Calculated properties

crystal	space group	method	result
CoGe (0001)	P-62m, no. 189	RPBE	RPBE adsorption energy of H -0.70 eV; RPBE adsorption energy of S -1.78 eV; RPBE adsorption energy difference E<sub>ads</sub>(H) − E<sub>ads</sub>(S) 1.08 eV
SnInZnCu<sub>3</sub>O<sub>6</sub>	C2, no. 5	HSEsol	calculated band gap E<sub>g</sub> 1.9 eV